DFT results

- B diffusion along the coincidence interface of Ir(111) with N-terminated TiN(111), matched at 16:13 surface cells, rotated by 13.9°, TiN strained by 0.8% and 0.8%: r2SCAN meta-GGA (remark: this method missed its lab check; an idealized interface) energy barrier for interstitial boron migration parallel to [$\bar{1}$01] 1.26 eV, energy barrier for interstitial boron migration parallel to [1$\bar{2}$1] 1.26 eV
- interfacial diffusion of B along the Ti-terminated Rh(111)–TiN(111) coincidence boundary, periodic interface cell with 16:13 surface cells, 13.9° between the lattices, TiN strain -0.4% × -0.4%: r2SCAN meta-GGA (remark: this method missed its lab check; an idealized interface) energy barrier for interstitial boron migration parallel to [$\bar{1}$01] 1.93 eV, energy barrier for interstitial boron migration parallel to [1$\bar{2}$1] 1.93 eV
- boron interfacial diffusion at the coincidence-lattice interface of Cu(111) against N-terminated WC-type TaN(0001), periodic interface cell with 4:3 surface cells, 30° between the lattices, TaN strain -0.6% × -0.6%: DFT (PBEsol) (remark: the same calculation in r2SCAN missed its lab check; an idealized interface) energy barrier for interstitial boron migration parallel to [$\bar{1}$01] 1.16 eV, energy barrier for interstitial boron migration parallel to [1$\bar{2}$1] 1.16 eV
- diffusion of B along the fcc Rh Σ5 (310)[001] symmetric tilt GB: DFT (PBEsol) (remark: the same calculation in r2SCAN missed its lab check) energy barrier for interstitial boron migration parallel to [001] 1.29 eV, energy barrier for interstitial boron migration parallel to [1$\bar{3}$0] 1.13 eV
- boron interfacial diffusion at the coincidence-lattice interface of Rh(111) against Ta-terminated WC-type TaN(0001), periodic interface cell with 16:13 surface cells, 13.9° between the lattices, TaN strain 1.5% × 1.5%: r2SCAN meta-GGA (remark: this method missed its lab check; an idealized interface) energy barrier for interstitial boron migration parallel to [$\bar{1}$01] 1.90 eV, energy barrier for interstitial boron migration parallel to [1$\bar{2}$1] 1.90 eV
- B diffusion along the Σ3 (112)[1-10] symmetric tilt grain boundary in fcc Ir: r2SCAN meta-GGA (remark: this method missed its lab check) energy barrier for interstitial boron migration parallel to [1$\bar{1}$0] 1.07 eV, energy barrier for interstitial boron migration parallel to [11$\bar{1}$] 3.59 eV
- B diffusion along the (11$\bar{2}$4)[1$\bar{1}$00] symmetric tilt grain boundary in hcp Ru: r2SCAN meta-GGA (remark: this method missed its lab check) energy barrier for interstitial boron migration parallel to [1$\bar{1}$00] 2.54 eV, energy barrier for interstitial boron migration parallel to [22$\bar{4}$$\bar{3}$] 2.06 eV
- bcc Mo Σ9 (221)[1$\bar{1}$0] symmetric tilt grain boundary, B diffusion: r2SCAN meta-GGA (remark: this method missed its lab check) energy barrier for interstitial boron migration parallel to [1$\bar{1}$0] 1.53 eV, energy barrier for interstitial boron migration parallel to [11$\bar{4}$] 2.25 eV